* tetragonal Sc4SeS4 in #87, wavelength: 633, thickness: 10: DFT-r2SCAN polarization contrast in reflectance at 633 nm 0 points